AlHf6As2 (space group P-62m) / PET-OMat-S (machine-learned potential) / B0: 128 GPa
Ni8LaCa2Sr (space group R3m) / SevenNet-0 (machine-learned potential) / B0: 92 GPa
ordered InTa0.5Nb0.5O4 (space group P2) / MACE-MPA-0 (machine-learned potential) / B0: 160 GPa
CoTiAs (space group Pnma) / PBEsol / B0: 199 GPa
Hf3SiN (space group Cmcm) / PBEsol / B0: 187 GPa
Nb2TaSc3C6 (space group C2/m) / PBEsol / B0: 242 GPa
Zr4NiGa (space group P4/mcc) / MACE-MPA-0 (machine-learned potential) / B0: 108 GPa
Ni2Co3Ir (space group P3m1) / PET-OMat-S (machine-learned potential) / B0: 196 GPa